Calculated properties

Task: estimate the DFT-LDA result for MgCd2BeTe4 (space group Pm) (remark: doubtful: it includes the strain energy of another functional's geometry).
Answer: enthalpy of formation -0.4 eV atom⁻¹

Task: estimate the SevenNet-0 (machine-learned potential) result for K5H4Cl (space group Immm).
Answer: enthalpy of formation -0.5 eV atom⁻¹

Q: What does r2SCAN meta-GGA give for BaHfAs2O8 (space group C2/m)?
A: The enthalpy of formation is -2.4 eV atom⁻¹.

Task: estimate the PET-OMat-S (machine-learned potential) result for CoAsS (space group Pmn21).
Answer: enthalpy of formation -0.4 eV atom⁻¹

Task: estimate the DFT (PBEsol) result for LaHgSbO (space group P4/nmm).
Answer: enthalpy of formation -1.6 eV atom⁻¹

Q: What does rev-vdW-DF2 give for SbOBr (space group P4/nmm)?
A: The enthalpy of formation is -1.3 eV atom⁻¹.

Q: What does r²SCAN-L give for TiW3N4 (space group P-6m2)?
A: The enthalpy of formation is -0.7 eV atom⁻¹.

Task: estimate the DFT (PBEsol) result for NbNi2Zn (space group P4/mmm).
Answer: enthalpy of formation -0.2 eV atom⁻¹

Task: estimate the r2SCAN meta-GGA result for WRuNi2 (space group P4/mmm).
Answer: enthalpy of formation 0.0 eV atom⁻¹

Q: What does DFT-LDA give for BaCa2O3 (space group Immm)?
A: The enthalpy of formation is -3.1 eV atom⁻¹.

Q: What does PET-MAD-S 1.6 (machine-learned potential) give for FrCsTiCl6 (space group F-43m)?
A: The enthalpy of formation is -2.2 eV atom⁻¹.

Q: What does DFT (PBEsol) give for LaZnGe3 (space group I-4m2)?
A: The enthalpy of formation is -0.3 eV atom⁻¹.

Task: estimate the RPA@r²SCAN result for ScCuS2 (space group P3m1).
Answer: enthalpy of formation -1.6 eV atom⁻¹

Task: estimate the DFT-LDA result for K3HF2 (space group P-3m1).
Answer: enthalpy of formation -2.0 eV atom⁻¹

Task: estimate the rMS-RPBEl result for Ba4Te3O (space group Pm-3m).
Answer: enthalpy of formation -1.7 eV atom⁻¹

Task: estimate the DFT (PBEsol) result for Ti3Pt2Au (space group P4/mmm).
Answer: enthalpy of formation -0.7 eV atom⁻¹

Q: What does r2SCAN meta-GGA give for CrFeCoSi (space group F-43m)?
A: The enthalpy of formation is -0.2 eV atom⁻¹.

Task: estimate the r2SCAN meta-GGA result for HfSn3Zr4C2 (space group Fmmm).
Answer: enthalpy of formation 0.1 eV atom⁻¹

Q: What does RPA@r²SCAN give for NbRuCuAl (space group F-43m)?
A: The enthalpy of formation is -0.3 eV atom⁻¹.

Task: estimate the HSE06 hybrid DFT result for NbSiC (space group P4/nmm) (remark: doubtful: it includes the strain energy of another functional's geometry).
Answer: enthalpy of formation -0.1 eV atom⁻¹

Q: What does DFT-LDA give for Pd2Tl3 (space group P-3m1)?
A: The enthalpy of formation is -0.2 eV atom⁻¹.

Q: What does SevenNet-l3i5 (machine-learned potential) give for ThTl2F6 (space group P-62m)?
A: The enthalpy of formation is -3.2 eV atom⁻¹.

Task: estimate the r2SCAN meta-GGA result for Sr2AgZn (space group Amm2).
Answer: enthalpy of formation -0.2 eV atom⁻¹

Q: What does optPBE-vdW give for CaMg3La2 (space group P4/mmm)?
A: The enthalpy of formation is -0.1 eV atom⁻¹.